## Hg2Pb3S5 in I4/mmm
TASK results
theoretical band gap: 0.58 eV

## strontium digallide (SrGa2) in P6/mmm, ε_[1-100] = +1.5%, uniaxial
LAK results
density of states within about 0.2 eV of the Fermi level: 0.428 states/eV per atom
mean Fermi velocity: 5.551 10⁵ m/s
energy relative to the unstrained cell: 2.472 meV/atom
uniaxial stress, positive in tension: 1.917 GPa